With optB86b-vdW, we obtain for TiCu3Zn4 (P4/mmm) a density of states within about 0.4 eV of the Fermi energy of 0.489 states/eV per atom.
With optB88-vdW, we obtain for monoclinic Au3F8 (P21/c, No. 14) a density of states within about 0.4 eV of the Fermi energy of 0.265 states/eV per atom.
With PBEsol, we obtain for a neutral tin vacancy (site 1 of 2) in tetragonal USn3 (P4/mmm, No. 123) (periodic cell with 32 atoms) a density of states within about 0.4 eV of the Fermi energy of 1.735 states/eV per atom, a net magnetic moment of the simulation cell (spin only) of 0.000 μ_B and a maximum local spin moment of 1.846 μ_B.
Calculations on a cadmium-for-indium substitution in tetragonal ScAg2In4 (P4/mmm, No. 123) (1 out of 16) with r2SCAN yield a density of states within about 0.4 eV of the Fermi energy of 0.358 states/eV per atom.
Calculations on a neutral tungsten vacancy in triclinic Ta2WCN2 (P1, No. 1) (periodic cell with 36 atoms) with PBEsol yield a density of states within about 0.4 eV of the Fermi energy of 0.238 states/eV per atom.
With r2SCAN, we obtain for orthorhombic Y4BiTe3 (Cmmm, No. 65) a density of states within about 0.4 eV of the Fermi energy of 0.501 states/eV per atom, a G_VRH of 30.31 GPa, a polycrystalline Young's modulus (Hill) of 78.47 GPa, an isotropic Poisson ratio (VRH) of 0.294, a polycrystalline P-wave velocity of 3.974 km s⁻¹ and a vt (polycrystal) of 2.146 km s⁻¹.
Calculations on a vanadium-for-tungsten substitution in monoclinic tungsten diphosphide (doped with 25% vanadium) with rSCAN yield a density of states within about 0.4 eV of the Fermi energy of 0.361 states/eV per atom.
With r2SCAN, we obtain for a neutral germanium vacancy (site 5 of 5) in orthorhombic ordered Sn0.1Ge0.9 (Imm2, No. 44) (periodic cell with 30 atoms) a density of states within about 0.4 eV of the Fermi energy of 0.209 states/eV per atom.